Calculated properties

YNi3AlB in P6/mmm, neutral point defect Ni_B, 36-atom simulation cell | DFT-PBEsol | density of states within about 0.4 eV of the Fermi energy: 0.577 states/eV per atom
SrAuP in Immm, (100) surface, 8.6 Å film | PET-OMat-S (machine-learned potential) | γ_surf: 0.74 J/m^2
MgZn2HgSe2Te2 in Pm | DFT-r2SCAN | Voigt–Reuss–Hill shear modulus: 19.20 GPa | VRH-averaged elastic modulus E: 50.88 GPa | frequency of the highest optical mode at Γ in the computed cell: 281.9 cm-1 | formation energy referenced to the Amm2 phases of Zn3HgSe2Te2 and Mg3HgSe2Te2: 10.31 meV atom⁻¹ | Poisson's ratio (Voigt–Reuss–Hill average): 0.325 | polycrystalline longitudinal sound velocity: 3.619 km/s
ScPbIO6 in P312 | MACE-MPA-0 (machine-learned potential) | Voigt–Reuss–Hill shear modulus: 37.84 GPa | VRH-averaged elastic modulus E: 98.54 GPa | elastic tensor component C11: 164.5 GPa | elastic tensor component C12: 87.67 GPa | elastic tensor component C13: 42.94 GPa | elastic tensor component C33: 106.5 GPa
ScHfRuCo in F-43m | DFT-PBEsol | elastic tensor component C44: 69.06 GPa | Poisson's ratio (Voigt–Reuss–Hill average): 0.304 | polycrystalline longitudinal sound velocity: 5.186 km/s | isotropic aggregate V_S: 2.750 km/s | Debye temperature (elastic): 366.7 K
InGa2Sn in P4/nmm, (101) surface, 12.3 Å film | r²SCAN-L (remark: doubtful: it includes the strain energy of another functional's geometry) | γ_surf: 0.25 J/m^2
Nb3Mo3Si2 in R32 | DFT-HSE06 | V/N: 15.3 Å³ per atom
TaNb2WS8 in R3m, Cl substituting for S (site 5 of 8), 1 in 24 | r²SCAN+D3(BJ) | a-axis lattice constant: 3.286 Å | c-axis lattice parameter: 72.93 Å | average distance from the dopant site to its 3 nearest neighbors: 2.537 Å | relative change in volume per atom: -0.049 %